First-principles data

At the r2SCAN level, Ga2 Mg2 Pd3 (space group C2/m) shows a formation energy from the elements of -0.64 eV per atom.
According to r2SCAN, Mn1 Pt2 Rh1 (space group P4/mmm) has a formation energy from the elements of -0.44 eV per atom.